Simulation summary

We ran TM on In₂AsAlSb₄ [#6] and found that its theoretical electronic band gap is 0.00 eV. When SnSrO₃ [#167] is calculated with HSE, the theoretical electronic band gap is 3.52 eV. When SnSrO3 (Pnma) is measured, the band gap is 4.16 eV. We ran HSE06+D3(BJ) on PoTeSe₄ [#10] and found that its theoretical electronic band gap is 0.63 eV. We ran B1WC on zinc-blende HgSe [F-43m] (remark: doubtful: the run may have ended in a false, metastable or unconverged electronic or spin state) and found that its theoretical electronic band gap is 0.43 eV. Experiment gives it a band gap of 0.0 eV (zero-gap material). We ran r2SCAN+D3(BJ)+SOC on Ga₂Cu₂ZrY [#187] and found that its theoretical electronic band gap is 0.00 eV. When ZnNiLa₂ [#38] (at 1.5 GPa) is calculated with rVV10, the theoretical electronic band gap is 0.00 eV. We ran r2SCAN+rVV10 on Zn₄CdSe₄Te [#44] (at 0.5 GPa) and found that its theoretical electronic band gap is 1.19 eV. We ran HSE on MgTaRh2 [I4/mmm] and found that its theoretical electronic band gap is 0.00 eV. When AlGa₂P₃ [#119] (-0.75% biaxial strain in the (001) plane) is calculated with r²SCAN, the theoretical electronic band gap is 1.83 eV. We ran GGA-PBEsol on WNi6In [P4/mmm] and found that its theoretical electronic band gap is 0.00 eV. When TaAlO₄ [#88] is calculated with HSE, the theoretical electronic band gap is 5.29 eV. When zinc-blende CdS [#216] (+1% uniaxial strain along [001]) is calculated with GGA-PBEsol, the theoretical electronic band gap is 1.00 eV. In experiments on unstrained CdS (sphalerite, F-43m), the band gap is 2.42 eV (298 K). When GeSi₅ [#44] (on the lattice of SnSi5) is calculated with GW (G₀W₀@r2SCAN), the theoretical electronic band gap is 1.27 eV. We ran CAM-B3LYP on BeMgO₂ [#26] and found that its theoretical electronic band gap is 9.70 eV. We ran HSE on W₂VZrN₂ [#38] (on the lattice of ZrTiW2N2) and found that its theoretical electronic band gap is 0.00 eV. We ran LMBJ on SnGeSTe [#8] and found that its theoretical electronic band gap is 0.68 eV. When Hg₈S₆SeTe [#160] (on the lattice of Cd8S6SeTe) is calculated with HSE, the theoretical electronic band gap is 0.00 eV. When AlN is calculated with B3LYP, the theoretical electronic band gap is 6.22 eV. Measurements on it find a band gap of 6.0 eV (hexagonal). We ran SCAN0 on CsFrAt₂ [#123] (+1.6% biaxial strain in the (001) plane) and found that its theoretical electronic band gap is 4.41 eV. When Sc₃BC₃ [#123] is calculated with MS-B86bl, the theoretical electronic band gap is 0.00 eV. We ran HSE on KNaS [P4/nmm] and found that its theoretical electronic band gap is 3.34 eV. When AuIrWV [#47] is calculated with vdW-DF-cx, the theoretical electronic band gap is 0.00 eV. We ran HSE03 on CuPdHfGe₂ [#119] and found that its theoretical electronic band gap is 0.00 eV. When Bi₂Sn₂Te₅ [#8] is calculated with GGA-PBEsol, the theoretical electronic band gap is 0.00 eV.